{"formula": "intermediate of the gas-phase ligand exchange Ni(dmap)2 + AlH3 → NiH(dmap) + AlH2(dmap)", "case": "singlet, with both the old and the new bonds, off the path; dmap: 1-dimethylamino-2-propoxide", "xc": "PW6B95-D3(BJ)//ωB97X-D3(BJ)", "remark": "not checked against measurements; spin-contaminated", "H(298 K) − ΣH(free reactants, 298 K) [kJ/mol]": -170.2}
{"formula": "product complex of the gas-phase protolysis Ni(CH2CHCH2)Cp + HBr → NiCpBr + CH3CHCH2", "case": "calculated as a singlet", "xc": "PBE0-D3(BJ)//ωB97X-D3(BJ)", "remark": "not checked against measurements", "H(298 K) − ΣH(free reactants, 298 K) [kJ/mol]": -115.4}
{"formula": "product-side complex of the vapor-phase ligand exchange GaF3 + Al(N(CH3)2)3 → Ga(N(CH3)2)F2 + Al(N(CH3)2)2F", "case": "calculated as a singlet", "xc": "PW6B95-D3(BJ)//ωB97X-D3(BJ)", "remark": "not checked against measurements", "H(298 K) − ΣH(free reactants, 298 K) [kJ/mol]": -334.4}
{"formula": "intermediate complex in the ligand exchange ZrCl4 + BBr3 → ZrBrCl3 + BBr2Cl in the gas phase", "case": "in the singlet state, with the new bonds and those yet to be cleaved", "xc": "PBE0-D3(BJ)//ωB97X-D3(BJ)", "remark": "not checked against measurements", "H(298 K) − ΣH(free reactants, 298 K) [kJ/mol]": -25.8}
{"formula": "gas-phase adduct of RhCl(CO) with PH3 preceding oxidative addition to form RhH(PH2)Cl(CO)", "case": "S = 1", "xc": "PBE0-D3(BJ)//ωB97X-D3(BJ)", "remark": "not checked against measurements", "H(298 K) − ΣH(free reactants, 298 K) [kJ/mol]": -96.8}
{"formula": "the product complex of the gas-phase ligand exchange RhCl3 + In(CH3)3 → Rh(CH3)Cl2 + In(CH3)2Cl", "case": "singlet", "xc": "ωB97M-V//ωB97X-D3(BJ)", "remark": "not checked against measurements; a ground state's spin is unsure", "H(298 K) − ΣH(free reactants, 298 K) [kJ/mol]": -308.9}
{"formula": "pre-reactive complex for the protonolysis reaction Ta(CH3O)3(NH2)2 + NH3 → Ta(CH3O)2(NH2)3 + CH3OH in the gas phase", "case": "calculated as a singlet", "xc": "r2SCAN-D4//ωB97X-D3(BJ)", "remark": "not checked against measurements", "H(298 K) − ΣH(free reactants, 298 K) [kJ/mol]": -38.2}
{"formula": "product complex of the gas-phase protolysis Ta(N(CH3)2)5 + HI → Ta(N(CH3)2)4I + HN(CH3)2", "case": "calculated as a singlet", "xc": "ωB97M-V//ωB97X-D3(BJ)", "remark": "not checked against measurements", "H(298 K) − ΣH(free reactants, 298 K) [kJ/mol]": -147.7}
{"formula": "reactant complex of the gas-phase protolysis Si(CH3)3(N(CH3)2) + CH3C(O)OH → Si(CH3)2(N(CH3)2)(OC(CH3)(O)) + CH4", "case": "calculated as a singlet", "xc": "ωB97M-V//ωB97X-D3(BJ)", "remark": "not checked against measurements", "H(298 K) − ΣH(free reactants, 298 K) [kJ/mol]": -44.7}
{"formula": "reactant complex of the gas-phase abstraction TaH3Cp2 + Br → TaH2Cp2 + HBr", "case": "calculated as a doublet", "xc": "r2SCAN-D4//ωB97X-D3(BJ)", "remark": "not checked against measurements; strong spin-orbit coupling is left out", "H(298 K) − ΣH(free reactants, 298 K) [kJ/mol]": 9.8}
{"formula": "the reactant complex of the gas-phase protolysis HfI4 + (CH3)3CNH2 → Hf((CH3)3CNH)I3 + HI", "case": "singlet", "xc": "ωB97M-V//ωB97X-D3(BJ)", "remark": "not checked against measurements", "H(298 K) − ΣH(free reactants, 298 K) [kJ/mol]": -89.4}
{"formula": "reactant complex of the gas-phase addition WO2Cl2 + SiCl(CH3)3 → WO(Si(CH3)3(O))Cl3", "case": "calculated as a singlet", "xc": "PBE0-D3(BJ)//ωB97X-D3(BJ)", "remark": "not checked against measurements", "H(298 K) − ΣH(free reactants, 298 K) [kJ/mol]": -20.7}
{"formula": "reactant-side complex (gas-phase ligand exchange, Co(CH2CHCH2)(CO)3 + AlH(CH3)2 → CoH(CO)3 + Al(CH2CHCH2)(CH3)2)", "case": "calculated as a singlet", "xc": "PBE0-D3(BJ)//ωB97X-D3(BJ)", "remark": "not checked against measurements", "H(298 K) − ΣH(free reactants, 298 K) [kJ/mol]": -32.7}
{"formula": "reactant complex of the gas-phase oxidative addition Rh(hfac)(CO) + HCl → RhH(hfac)Cl(CO)", "case": "singlet; hfac: hexafluoroacetylacetonate", "xc": "ωB97M-V//ωB97X-D3(BJ)", "remark": "not checked against measurements", "H(298 K) − ΣH(free reactants, 298 K) [kJ/mol]": -83.6}
{"formula": "gas-phase adduct of NiCl2 with HBr preceding oxidative addition to form NiHBrCl2", "case": "S = 1", "xc": "PW6B95-D3(BJ)//ωB97X-D3(BJ)", "remark": "not checked against measurements", "H(298 K) − ΣH(free reactants, 298 K) [kJ/mol]": -37.0}
{"formula": "the reactant complex of the gas-phase protolysis Ir(OH)2F4 + H2O → Ir(OH)3F3 + HF", "case": "quartet", "xc": "PBE0-D3(BJ)//ωB97X-D3(BJ)", "remark": "not checked against measurements; strong spin-orbit coupling is left out", "H(298 K) − ΣH(free reactants, 298 K) [kJ/mol]": -54.1}
{"formula": "entrance-channel complex for gas-phase formation of Ru(SiF3)F4 from RuF5 and SiF2 by insertion", "case": "quartet state", "xc": "ωB97M-V//ωB97X-D3(BJ)", "remark": "not checked against measurements", "H(298 K) − ΣH(free reactants, 298 K) [kJ/mol]": -180.1}
{"formula": "the product complex of the gas-phase protolysis TaH2Cp2Cl + HCl → TaHCp2Cl2 + H2", "case": "singlet", "xc": "r2SCAN-D4//ωB97X-D3(BJ)", "remark": "not checked against measurements", "H(298 K) − ΣH(free reactants, 298 K) [kJ/mol]": -82.0}
{"formula": "entrance-channel complex for gas-phase formation of W(GeH2Br)Br4 from WBr5 and GeH2 by insertion", "case": "calculated as a doublet", "xc": "PBE0-D3(BJ)//ωB97X-D3(BJ)", "remark": "not checked against measurements; strong spin-orbit coupling is left out", "H(298 K) − ΣH(free reactants, 298 K) [kJ/mol]": -136.4}
{"formula": "pre-reactive complex for the protonolysis reaction Al(CH3)3 + PH3 → Al(CH3)2(PH2) + CH4 in the gas phase", "case": "calculated as a singlet", "xc": "ωB97M-V//ωB97X-D3(BJ)", "remark": "not checked against measurements", "H(298 K) − ΣH(free reactants, 298 K) [kJ/mol]": -37.8}
{"formula": "the reactant complex of the gas-phase protolysis MoO(OH)Cl3 + H2O → MoO(OH)2Cl2 + HCl", "case": "singlet", "xc": "PBE0-D3(BJ)//ωB97X-D3(BJ)", "remark": "not checked against measurements", "H(298 K) − ΣH(free reactants, 298 K) [kJ/mol]": -57.7}
{"formula": "reactant complex of the gas-phase protolysis Cu(hfac)(vtms) + H2O2 → Cu(vtms)(OOH) + Hhfac", "case": "singlet; Hhfac: hexafluoroacetylacetone (enol), hfac: hexafluoroacetylacetonate, vtms: vinyltrimethylsilane, SiC5H12", "xc": "ωB97M-V//ωB97X-D3(BJ)", "remark": "not checked against measurements", "H(298 K) − ΣH(free reactants, 298 K) [kJ/mol]": -35.6}
{"formula": "product complex of the gas-phase protolysis InCp + HBr → InBr + CpH", "case": "calculated as a singlet", "xc": "r2SCAN-D4//ωB97X-D3(BJ)", "remark": "not checked against measurements", "H(298 K) − ΣH(free reactants, 298 K) [kJ/mol]": -71.2}
{"formula": "pre-reactive complex for the protonolysis reaction ScCl2F + HF → ScClF2 + HCl in the gas phase", "case": "calculated as a singlet", "xc": "r2SCAN-D4//ωB97X-D3(BJ)", "remark": "not checked against measurements", "H(298 K) − ΣH(free reactants, 298 K) [kJ/mol]": -81.9}
{"formula": "reactant complex of the gas-phase ligand exchange Hf(N(CH3)2)4 + SiH2I2 → Hf(N(CH3)2)3I + SiH2IN(CH3)2", "case": "calculated as a singlet", "xc": "PW6B95-D3(BJ)//ωB97X-D3(BJ)", "remark": "not checked against measurements", "H(298 K) − ΣH(free reactants, 298 K) [kJ/mol]": -53.8}
{"formula": "reactant complex of the gas-phase oxygen transfer Ru(CH3)Cp(CO) + N2O → RuO(CH3)Cp(CO) + N2", "case": "calculated as a singlet", "xc": "r2SCAN-D4//ωB97X-D3(BJ)", "remark": "not checked against measurements", "H(298 K) − ΣH(free reactants, 298 K) [kJ/mol]": -21.6}
{"formula": "pre-reactive complex of the abstraction RuF5 + CH3 → RuF4 + CH3F in the gas phase", "case": "quintet", "xc": "r2SCAN-D4//ωB97X-D3(BJ)", "remark": "not checked against measurements", "H(298 K) − ΣH(free reactants, 298 K) [kJ/mol]": -95.9}
{"formula": "the reactant complex of the gas-phase protolysis VCl4 + H2O2 → V(OOH)Cl3 + HCl", "case": "doublet", "xc": "PW6B95-D3(BJ)//ωB97X-D3(BJ)", "remark": "not checked against measurements", "H(298 K) − ΣH(free reactants, 298 K) [kJ/mol]": -32.6}
{"formula": "product complex of the gas-phase protolysis Rh(EtCp)(chd) + HBr → Rh(chd)Br + EtCpH", "case": "singlet; EtCpH: 1-ethylcyclopentadiene, chd: 1,3-cyclohexadiene", "xc": "PW6B95-D3(BJ)//ωB97X-D3(BJ)", "remark": "not checked against measurements", "H(298 K) − ΣH(free reactants, 298 K) [kJ/mol]": -35.6}
{"formula": "reactant complex of the gas-phase oxidative addition Rh(EtCp) + H2O → RhH(EtCp)(OH)", "case": "S = 1", "xc": "ωB97M-V//ωB97X-D3(BJ)", "remark": "not checked against measurements", "H(298 K) − ΣH(free reactants, 298 K) [kJ/mol]": -54.8}
{"formula": "the reactant complex of the gas-phase ligand exchange RuF5 + SiH(CH3)3 → RuHF4 + SiF(CH3)3", "case": "quartet", "xc": "PW6B95-D3(BJ)//ωB97X-D3(BJ)", "remark": "not checked against measurements", "H(298 K) − ΣH(free reactants, 298 K) [kJ/mol]": -123.3}
{"formula": "reactant-side complex (gas-phase ligand exchange, Hf(CH3O)4 + Zn(C2H5)2 → Hf(C2H5)(CH3O)3 + Zn(C2H5)(CH3O))", "case": "calculated as a singlet", "xc": "PBE0-D3(BJ)//ωB97X-D3(BJ)", "remark": "not checked against measurements", "H(298 K) − ΣH(free reactants, 298 K) [kJ/mol]": -34.7}